DFT results

AlInPSb (space group Pmm2), +3% shear, axes [010] and [100] by DFT (PBEsol) → calculated lowest direct band-gap energy E_dir 0.146 eV
SnGeSe2 (space group Pmn21) by SCAN → calculated lowest direct band-gap energy E_dir 0.939 eV